Calculated properties

Compound	Symmetry	Functional	Cell volume per atom [Å^3/atom]
CuNi2O4	Fd-3m, #227	GGA-PBEsol	9